First-principles data

| Crystal | Case | Functional | Remark | ¹⁷O quadrupole coupling constant (C_Q) [MHz] |
|---|---|---|---|---|
| amorphous InGaZnO4 of low density (4.75 g/cm³) | O atom (bonded to 3 In and 1 Ga; 3.59 Å from the defect) at interstitial H (charge -1; as a hydroxyl; nearest metals In at 2.7 Å, In at 2.8 Å, In at 2.8 Å, Ga at 2.8 Å and Ga at 2.9 Å) | HSE06 on r2SCAN geometries | such values missed their lab check; a learned potential made the glass; it may ionize in a larger cell; metals trap two of the electrons, and in HSE06 such forms are almost never as stable as charge +1; includes a lasting rearrangement of the glass; the sign means little, as η is near 1 | -0.83 |